Calculated properties

CuZrIO6 [P312] | HSE06+D3 | net magnetization 0.00 μB/atom
CaLaTi2O6 [R32] | DFT-r2SCAN | net magnetization 0.06 μB/atom